DFT results

optB88-vdW predicts that MgCd2Hg2S5 (No. 160) has a calculated lowest direct bandgap of 0.584 eV.

DFT-PBEsol predicts that LaAgO2 (P63/mmc) has a mean atomic volume of 18.9 A^3/atom.

DFT-r2SCAN gives SrAg2AuGa4 (No. 139) a D(E) averaged from about 0.4 eV below to about 0.4 eV above EF of 0.385 states/eV per atom.

MS-B86bl predicts that CaIr2Sn7 (No. 139) (remark: doubtful: it includes the strain energy of another functional's geometry) has a formation enthalpy of -0.33 eV/atom.

DFT-PBEsol predicts that B4NP2Sb (No. 6) has a formation enthalpy of 0.12 eV/atom.

DFT-HSE06 predicts that BaLaPt (No. 129) (at the lattice parameters of BaCaPt) has a calculated electronic band gap of 0.00 eV.

MACE-MPA-0 (machine-learned potential) predicts that U2Co3Si (No. 194) (biaxially strained by +3.6% in the (0001) plane) has a strain energy per atom of 32.25 meV/atom and an average in-plane stress (tensile positive) of 9.416 GPa.

PBEsol+SOC gives Ni7Cd (No. 225) (at the lattice parameters of Ni7Zn) a D(E) averaged from about 0.2 eV below to about 0.2 eV above EF of 1.250 states/eV per atom, a largest on-site spin moment of 0.463 μB and a largest orbital moment magnitude on any atom of 0.038 μB.

rev-vdW-DF2 gives NbPt2S3Se3 (Cm) a mean Nb-site bond distance (CN = 6) of 2.546 angstrom.

DFT-PBEsol gives tungsten(VI) oxide (No. 113) a calculated electronic band gap of 1.06 eV. In experiments on WO3 (monoclinic, P21/c), the band gap is 2.8 eV.

DD-RSH-CAM gives C9H9NO2 (No. 2) (biaxially strained by +2.4% in the (001) plane) a calculated electronic band gap of 5.79 eV.

DFT-r2SCAN predicts that Ba2TlPCl2 (No. 187) (biaxially strained by +1.5% in the (0001) plane) has a mean atomic volume of 35.6 A^3/atom.